{"formula": "tungsten nickel phosphide (WNiP2)", "sg": "No. 194", "case": "(10-14) slab", "xc": "RPBE", "DFT-RPBE adsorption energy E_ads of O [eV]": -0.59, "DFT-RPBE adsorption energy E_ads of N [eV]": -0.43, "difference in energy of adsorption (N minus O) at the GGA-RPBE level [eV]": 0.158}
{"formula": "Ge2ON2", "sg": "No. 36", "xc": "r2SCAN", "E_f [eV/atom]": -0.63}